r²SCAN+U shifted to the HSE06 gap run on KSrUCl₆ in P3̄1c finished: ordinary index no at 589 nm (E ⊥ c) = 1.68, refractive index along the c axis at 589 nm = 1.65